Fe6Ni5Cu (space group Cmmm) was studied in r²SCAN, where its ΔEf equals -0.1 eV/atom.